DFT results

| compound | space group | system | experimental value | method | calculated energy gap [eV] |
|---|---|---|---|---|---|
| MoAs₂ (molybdenum diarsenide) | No. 36 | (010)-oriented surface, 11.7 Å thin film | bulk MoAs2 (C2/m): band gap 0 eV (a metal, no gap) | optB88-vdW | 0.00 |
| PdGeSe₄ | No. 10 | - | - | rVV10 | 0.00 |
| HgTl (110) surface | No. 221 | 8.0 Å thin film | - | HSE06 hybrid DFT | 0.00 |
| CuGeAsS (11-20) surface | No. 160 | 9.6 Å thin film | - | DFT-LDA | 0.18 |
| RuIrO₄ | No. 109 | - | - | WC | 0.00 |
| ScInGaCrO₆ | No. 146 | - | - | HSE06 hybrid DFT | 3.95 |
| VMoSi₂Ge₂ | No. 39 | - | - | BEEF-vdW | 0.00 |
| CsAgBiCl6 | C2 | (100) surface, 3.6 Å film | - | r2SCAN meta-GGA | 0.00 |